| formula | case | method | remark | ΔBE(Hf 4f7/2) vs. the substrate peak [eV] |
|---|---|---|---|---|
| clean monoclinic HfO2(001) slab | surface Hf atom (bonded to 4 O and 2 H; 0.8 Å below the adsorbate-free surface's top heavy atom) beside reacted Si2H6 (split into H5Si2 (on Hf and O) and H (on Hf)), 0.95 nm⁻² coverage | PBEsol ΔSCF on r²SCAN+rVV10 geometries | its lab check passed, but had no case like this; the surface is metastable, as it has a lower form; other products may be lower; less sure for a transition metal in a compound | -0.16 |